| Compound | System | Theory | Remark | Migration barrier (along [11-6]) [eV] | Migration barrier in the easiest direction minus the bulk's [eV] |
|---|---|---|---|---|---|
| diffusion of the interstitial H along the Σ19 (331)[1-10] symmetric tilt grain boundary in diamond-cubic Si | charge -1 | GGA-PBEsol | not checked against measurements; no finite-size charge correction; a filled level lies in the conduction band, so the defect's own charge may not be the cell's | 0.69 | -0.21 |